Calculated properties

crystal	space group	method	remark	electron band mass [m_0]
Sc₂InGaO₆	P6̄m2	PBE	-	0.38
GaAl₃Se₆	Cm	LDA	doubtful	0.17